With r2SCAN, we obtain for a (100) thin film of Y₂NBi (thickness: approx. 11 Å, indexing: ordered cell) an average DOS within approximately ±0.2 eV of the Fermi level of 0.102 states/eV per atom. Calculations on a (10-10) thin film of Mg₆MnGa₂ (roughly 14 angstroms thick, using the ordered phase's crystallographic axes, outermost gallium atoms replaced by tin) with HSE12s yield an average DOS within approximately ±0.2 eV of the Fermi level of 0.378 states/eV per atom, a spin polarisation near the Fermi level of -1.52 % and a maximum atom-resolved spin moment of 4.551 μB. With HSE06, we obtain for Ti₆Ta₂Mo (P-3) an average DOS within approximately ±0.2 eV of the Fermi level of 0.511 states/eV per atom. With LDA, we obtain for BaAuSn₃ (I4mm) an average DOS within approximately ±0.2 eV of the Fermi level of 0.293 states/eV per atom. Calculations on RuFeIr₄ (Pmmm) with HSE03 yield an average DOS within approximately ±0.2 eV of the Fermi level of 0.738 states/eV per atom, a spin polarisation near the Fermi level of -9.39 % and a maximum atom-resolved spin moment of 3.399 μB. Calculations on the (10-10) face of Ti₂TaZn₆ (P6/mmm) (t_film = 18.9 Å) with HSE06 yield an average DOS within approximately ±0.2 eV of the Fermi level of 0.509 states/eV per atom. Calculations on the (11-20) face of ScPdGa (P-6m2) (t_film = 6.5 Å) with HSEsol yield an average DOS within approximately ±0.2 eV of the Fermi level of 0.688 states/eV per atom. Calculations on LaRhGeO (P4/nmm) with PBEsol yield an average DOS within approximately ±0.2 eV of the Fermi level of 0.274 states/eV per atom. Calculations on a (11-20) thin film of Pt₂Ag (~12 Å thick ({110} of the parent cubic lattice), outermost Ag replaced by Li) with HSE06 yield an average DOS within approximately ±0.2 eV of the Fermi level of 0.712 states/eV per atom. Calculations on the (001) surface of CrRh2 (I4/mmm) (11.0 Å film) with MS-PBEl yield an average DOS within approximately ±0.2 eV of the Fermi level of 1.082 states/eV per atom. With r²SCAN+SOC, we obtain for the (110) face of Heusler Rh₂CuSn (t_film = 4.3 Å) an average DOS within approximately ±0.2 eV of the Fermi level of 1.057 states/eV per atom. Calculations on NiAuSn6 (R-3) with PBEsol yield an average DOS within approximately ±0.2 eV of the Fermi level of 0.403 states/eV per atom, a G_Hill of 18.91 GPa, a Young's modulus (Voigt–Reuss–Hill average) of 52.09 GPa, a C11 of 107.2 GPa, a C12 of 65.62 GPa and a C13 of 57.80 GPa.